Simulation summary

crystal & system & method & remark & energy difference from the polar Pca2_1 phase, E − E(Pca2_1) [meV per formula unit] \\
\hline
tetragonal (P42/nmc) Hf$_{0.5}$Zr$_{0.5}$O$_2$ co-doped with Y on 6.25% and Ce on 3.12% of the cation sites, with compensating vacancies on 1.56% of the O sites & stress-free, one quasi-random Zr15Hf14Y2CeO63 cell & r²SCAN+rVV10 & this method missed its lab check & 14.1 \\
antipolar orthorhombic (Pbca) HfO2 with Te on 6.25% of the cation sites & stress-free, one quasi-random Hf30Te2O64 cell & HSE06 on r²SCAN+rVV10 geometries & not checked against measurements & -1.3 \\
cation–anion co-doped tetragonal ZrO$_2$ (P42/nmc) with La on 3.12% of cation sites and F on 1.56% of anion sites & stress-free, one quasi-random Zr31LaO63F cell & r²SCAN+rVV10 & this method missed its lab check & 26.8 \\
ZrO$_2$:Ga,Nb (3.12 and 3.12 cat%, respectively) in the monoclinic P21/c phase & stress-free, one quasi-random Zr30GaNbO64 cell & r2SCAN meta-GGA & not checked against measurements & -49.4 \\
monoclinic (P21/c) ZrO2 with Lu on 6.25% of the cation sites and Ta on 6.25% of the cation sites & stress-free, one quasi-random Zr28Lu2Ta2O64 cell & DFT-LDA & not checked against measurements & -37.0 \\
tetragonal (P42/nmc) HfO$_2$ with Ce on 12.5% of the cation sites, the dopants occupying adjacent cation planes in turn, normal to the c axis of the polar phase & stress-free, Hf28Ce4O64 cell & HSE06 on r²SCAN+rVV10 geometries & the same calculation in r2SCAN+rVV10 missed its lab check; the tetragonal cell is distorted, and is tetragonal only on average & 41.6 \\
titanium-doped tetragonal-phase ZrO$_2$ (P42/nmc), doping level 6.25% of cation sites & stress-free, one quasi-random Zr30Ti2O64 cell & HSE06 on r²SCAN+rVV10 geometries & the same calculation in r2SCAN+rVV10 missed its lab check & 19.8 \\
Al-doped Pbcn HfO$_2$ (18.8 cat.% Al) with compensating O vacancies on 4.69% of O sites & stress-free, one quasi-random Hf26Al6O61 cell & r2SCAN meta-GGA & not checked against measurements; the polar phase is strongly distorted & -32.4 \\